Simulation summary

interstitial H close to the interface of a nitrided SiO<sub>2</sub> layer on 4H-SiC(11-20), site in a-SiO<sub>2</sub> at 2.1 Å from interface no. 1, bound to 1 N in the +1 state and to 1 Si in the -1 state by HSE06 hybrid DFT (remark: one site in one model; its depth differs with its charge; this method missed its lab check) -> Fermi level above the 4H-SiC VBM at which charge states +1 and -1 have equal formation energy 2.70 eV, +1/-1 transition level below the CBM of 4H-SiC 0.44 eV, (+1/-1) charge transition level above the VBM of amorphous SiO<sub>2</sub> 5.24 eV, energy from the +1/-1 transition level up to the amorphous SiO<sub>2</sub> CBM 2.23 eV